{"compound": "Cd1 Hg3 S1 Te3", "space_group": "R3m", "method": "PET-MAD-S 1.6 (machine-learned potential)", "shear modulus (Hill average) [GPa]": 12.82, "Young's modulus (Hill average) [GPa]": 34.89, "elastic constant C11 [GPa]": 63.83, "elastic constant C12 [GPa]": 33.11, "elastic constant C13 [GPa]": 28.37, "elastic constant C33 [GPa]": 69.41}
{"compound": "Bi1 Mg2 P1 Rb2", "space_group": "P4mm", "method": "DFT-PBEsol", "formation energy [eV per atom]": -0.53}
{"compound": "Al1 Fe2 Zr2", "space_group": "Immm", "system": "-1.5% uniaxial strain along [100]", "method": "HSE12", "density of states within about 0.2 eV of the Fermi level [states/eV per atom]": 0.393, "energy relative to the unstrained cell [meV/atom]": 1.853, "uniaxial stress, positive in tension [GPa]": -2.692}
{"compound": "Au1 V4", "space_group": "I4/m", "method": "DFT-r2SCAN", "volume [Å³ per atom]": 13.9}
{"compound": "VFeF6", "space_group": "R-3", "method": "HSE12", "lowest optical phonon at the zone centre (negative if imaginary) [cm⁻¹]": 82.50}
{"compound": "Pt2 S8 Se2 Sn3", "space_group": "P3m1", "system": "-1.5% uniaxial strain along [11-20], other dimensions held", "method": "r2SCAN+rVV10+SOC", "energy relative to the unstrained cell [meV/atom]": 2.459, "uniaxial stress, positive in tension [GPa]": -2.432}
{"compound": "RuGe2", "space_group": "C2/m", "system": "at 15 GPa", "method": "DFT-PBEsol", "density of states within about 0.2 eV of the Fermi level [states/eV per atom]": 0.196}
{"compound": "SrLa2S2F4", "space_group": "I4/mmm", "system": "+1% biaxial strain in the (001) plane, other dimensions held", "method": "DFT-HSE06", "calculated band gap [eV]": 2.77}